Formula	Space group	Method	Result
orthorhombic NiGeS$_3$	#38	r²SCAN+rVV10	intralayer electron effective mass 0.53 m₀; electron DOS effective mass 3.5 m₀; effective density of states at the conduction band edge at 300 K 1.6e+20 cm^-3; E$_{CB2}$ − E$_{CB1}$ 2.16 eV; hole effective mass m$_p$* 2.1 m₀; in-plane m$_h$* 1.8 m₀
C16H20CoMo6N6O22	P-1	r²SCAN+rVV10	intralayer electron effective mass 4.5 m₀; electron DOS effective mass 3.9 m₀; effective density of states at the conduction band edge at 300 K 1.9e+20 cm^-3; gap to the next-higher conduction band in the same spin channel 0.08 eV; energy distance to the bottom of the conduction band of opposite spin 0.11 eV; hole effective mass m$_p$* 17 m₀
monoclinic ordered SnSe$_{1.5}$S$_{0.5}$	#6	r²SCAN+rVV10	intralayer electron effective mass 0.38 m₀; electron DOS effective mass 1.4 m₀; effective density of states at the conduction band edge at 300 K 4e+19 cm^-3; E$_{CB2}$ − E$_{CB1}$ 0.06 eV; hole effective mass m$_p$* 0.85 m₀; in-plane m$_h$* 0.69 m₀
orthorhombic Sn$_2$CaO$_3$	#62	r²SCAN+rVV10	intralayer electron effective mass 0.42 m₀; electron DOS effective mass 0.63 m₀; effective density of states at the conduction band edge at 300 K 1.3e+19 cm^-3; E$_{CB2}$ − E$_{CB1}$ 0.28 eV; hole effective mass m$_p$* 1.1 m₀; in-plane m$_h$* 2.6 m₀
monoclinic GaMnBrCl$_4$	#12	r²SCAN+U+rVV10	intralayer electron effective mass 0.52 m₀; electron DOS effective mass 0.60 m₀; effective density of states at the conduction band edge at 300 K 1.2e+19 cm^-3; gap to the next-higher conduction band in the same spin channel 0.21 eV; hole effective mass m$_p$* 10 m₀; in-plane m$_h$* 7.6 m₀
triclinic AgHF$_5$	#2	r²SCAN+rVV10	intralayer electron effective mass 0.29 m₀; electron DOS effective mass 6.5 m₀; effective density of states at the conduction band edge at 300 K 4.1e+20 cm^-3; gap to the next-higher conduction band in the same spin channel 0.94 eV; hole effective mass m$_p$* 0.35 m₀; in-plane m$_h$* 0.24 m₀
monoclinic SnBaI$_4$	#12	r²SCAN+rVV10	intralayer electron effective mass 0.38 m₀; electron DOS effective mass 0.68 m₀; effective density of states at the conduction band edge at 300 K 1.4e+19 cm^-3; E$_{CB2}$ − E$_{CB1}$ 0.82 eV; hole effective mass m$_p$* 1.1 m₀; in-plane m$_h$* 0.96 m₀
orthorhombic GaTlOS	#29	r²SCAN+rVV10	intralayer electron effective mass 0.37 m₀; electron DOS effective mass 1.4 m₀; effective density of states at the conduction band edge at 300 K 4.1e+19 cm^-3; E$_{CB2}$ − E$_{CB1}$ 0.67 eV; hole effective mass m$_p$* 0.89 m₀; in-plane m$_h$* 0.60 m₀
monoclinic Fe$_2$Cl$_3$F	#12	r²SCAN+U+rVV10	intralayer electron effective mass 42 m₀; electron DOS effective mass 19 m₀; effective density of states at the conduction band edge at 300 K 2.1e+21 cm^-3; gap to the next-higher conduction band in the same spin channel 0.00 eV; hole effective mass m$_p$* 27 m₀; in-plane m$_h$* 19 m₀
monoclinic C$_8$H$_{18}$Cd$_2$Cl$_4$N$_2$O$_6$	#14	r²SCAN+rVV10	intralayer electron effective mass 1.1 m₀; electron DOS effective mass 1.2 m₀; effective density of states at the conduction band edge at 300 K 3.2e+19 cm^-3; E$_{CB2}$ − E$_{CB1}$ 0.00 eV; hole effective mass m$_p$* 1.8 m₀; in-plane m$_h$* 1.2 m₀
monoclinic PaBiTe$_4$	#10	r²SCAN+rVV10	intralayer electron effective mass 3.0 m₀; electron DOS effective mass 6.5 m₀; effective density of states at the conduction band edge at 300 K 4.1e+20 cm^-3; E$_{CB2}$ − E$_{CB1}$ 0.03 eV; hole effective mass m$_p$* 0.77 m₀; in-plane m$_h$* 0.71 m₀
monoclinic Sn$_2$ZrF$_8$	#12	r²SCAN+rVV10	intralayer electron effective mass 1.5 m₀; electron DOS effective mass 3.1 m₀; effective density of states at the conduction band edge at 300 K 1.4e+20 cm^-3; E$_{CB2}$ − E$_{CB1}$ 0.14 eV; hole effective mass m$_p$* 1.8 m₀; in-plane m$_h$* 1.4 m₀
triclinic C$_{22}$H$_{24}$La$_2$O$_{16}$	#2	r²SCAN+rVV10	intralayer electron effective mass 7.4 m₀; electron DOS effective mass 8.3 m₀; effective density of states at the conduction band edge at 300 K 6e+20 cm^-3; E$_{CB2}$ − E$_{CB1}$ 0.16 eV; hole effective mass m$_p$* 9.0 m₀; in-plane m$_h$* 6.1 m₀
CdPaBr6	C2/m	r²SCAN+rVV10	intralayer electron effective mass 1.4 m₀; electron DOS effective mass 2.0 m₀; effective density of states at the conduction band edge at 300 K 7.1e+19 cm^-3; gap to the next-higher conduction band in the same spin channel 0.18 eV; energy distance to the bottom of the conduction band of opposite spin 0.42 eV; m$_{dh}$* 23 m₀
monoclinic SbAsP$_2$	#8	r²SCAN+rVV10	intralayer electron effective mass 0.82 m₀; electron DOS effective mass 0.72 m₀; effective density of states at the conduction band edge at 300 K 1.5e+19 cm^-3; E$_{CB2}$ − E$_{CB1}$ 0.94 eV; hole effective mass m$_p$* 0.20 m₀; in-plane m$_h$* 0.14 m₀
monoclinic In$_3$TeCl$_7$	#8	r²SCAN+rVV10	intralayer electron effective mass 0.41 m₀; electron DOS effective mass 0.42 m₀; effective density of states at the conduction band edge at 300 K 6.8e+18 cm^-3; E$_{CB2}$ − E$_{CB1}$ 0.07 eV; hole effective mass m$_p$* 1.5 m₀; in-plane m$_h$* 1.1 m₀
orthorhombic TiPb$_{15}$O$_{17}$	#25	r²SCAN+rVV10	intralayer electron effective mass 0.63 m₀; electron DOS effective mass 0.62 m₀; effective density of states at the conduction band edge at 300 K 1.2e+19 cm^-3; E$_{CB2}$ − E$_{CB1}$ 0.02 eV; hole effective mass m$_p$* 2.3 m₀; in-plane m$_h$* 3.2 m₀
monoclinic aluminum thiophosphate	#14	r²SCAN+rVV10	intralayer electron effective mass 0.69 m₀; electron DOS effective mass 1.9 m₀; effective density of states at the conduction band edge at 300 K 6.5e+19 cm^-3; E$_{CB2}$ − E$_{CB1}$ 0.15 eV; hole effective mass m$_p$* 1.6 m₀; in-plane m$_h$* 1.1 m₀
triclinic C$_{24}$H$_{16}$Cl$_2$Cu$_2$N$_2$O$_2$	#2	r²SCAN+rVV10	intralayer electron effective mass 6.9 m₀; electron DOS effective mass 5.1 m₀; effective density of states at the conduction band edge at 300 K 2.9e+20 cm^-3; E$_{CB2}$ − E$_{CB1}$ 0.96 eV; hole effective mass m$_p$* 9.4 m₀; in-plane m$_h$* 6.3 m₀
Tl2BrF3	C2/m	r²SCAN+rVV10	intralayer electron effective mass 0.64 m₀; electron DOS effective mass 0.63 m₀; effective density of states at the conduction band edge at 300 K 1.3e+19 cm^-3; E$_{CB2}$ − E$_{CB1}$ 0.84 eV; hole effective mass m$_p$* 3.3 m₀; in-plane m$_h$* 3.6 m₀
monoclinic Cu(HSeO$_3$)$_2$·2H$_2$O	#14	r²SCAN+rVV10	intralayer electron effective mass 36 m₀; electron DOS effective mass 24 m₀; effective density of states at the conduction band edge at 300 K 2.9e+21 cm^-3; gap to the next-higher conduction band in the same spin channel 1.88 eV; hole effective mass m$_p$* 18 m₀; in-plane m$_h$* 14 m₀
orthorhombic ThSrBr$_6$	#51	r²SCAN+rVV10	intralayer electron effective mass 13 m₀; electron DOS effective mass 7.8 m₀; effective density of states at the conduction band edge at 300 K 5.4e+20 cm^-3; E$_{CB2}$ − E$_{CB1}$ 0.00 eV; hole effective mass m$_p$* 2.6 m₀; in-plane m$_h$* 1.9 m₀
CaFeO2I	C2/m	r²SCAN+U	intralayer electron effective mass 17 m₀; electron DOS effective mass 11 m₀; effective density of states at the conduction band edge at 300 K 9.4e+20 cm^-3; gap to the next-higher conduction band in the same spin channel 0.01 eV; hole effective mass m$_p$* 0.90 m₀; in-plane m$_h$* 0.60 m₀
orthorhombic sodium octahydrotriborate	#59	r²SCAN+rVV10	intralayer electron effective mass 0.61 m₀; electron DOS effective mass 0.74 m₀; effective density of states at the conduction band edge at 300 K 1.6e+19 cm^-3; E$_{CB2}$ − E$_{CB1}$ 1.64 eV; hole effective mass m$_p$* 2.1 m₀; in-plane m$_h$* 2.7 m₀